Calculations on Ca2AsH in P4/mmm with PET-OMAD-S (machine-learned potential) yield a bulk modulus of 47 GPa. With LDA, we obtain for Al4As3Sb in Amm2 a volume of 23.8 Å³ per atom. With PBEsol, we obtain for Cu2In3 in C2/m (at 5 GPa) a near-Fermi-level density of states (DOS, window half-width ≈ 0.2 eV) of 0.333 states/eV per atom. When unstrained ZrCo6Ge6 (P6/mmm) is measured, a = 5.061, c = 7.808 Å (single crystal, X-ray diffraction) and the density is 8.45 g/cm³. With LDA, we obtain for ZrCo6Ge6 in P6/mmm (-1.6% biaxial strain in the (11-20) plane) a cell parameter a of 4.904 Å, a c lattice constant of 7.491 Å, a calculated density of 9.246 g/cm3, an average nearest-neighbor distance of 2.371 Å, a shortest Co nearest-neighbour distance of 2.339 Å and a distance from cobalt to the furthest atom in its first coordination sphere of 2.592 Å. With r2SCAN, we obtain for Pd4CaBaAs4 in I4/mmm a formation energy per atom of -0.79 eV per atom. With PBEsol, we obtain for Al2ScLuO6 in Fm-3m a volume of 9.5 Å³ per atom. Calculations on Al2InScAs4 in P4/mmm with r2SCAN yield a cell parameter a of 3.836 Å, a c lattice constant of 10.99 Å, a calculated density of 5.273 g/cm3 and an average nearest-neighbor distance of 2.713 Å. With PBEsol, we obtain for smithsonite (ZnCO3) (+2.25% (0001) biaxial strain, out-of-plane dimension fixed) an average nearest-neighbor distance of 1.469 Å, a shortest Zn nearest-neighbour distance of 2.148 Å and a distance from zinc to the furthest atom in its first coordination sphere of 2.148 Å.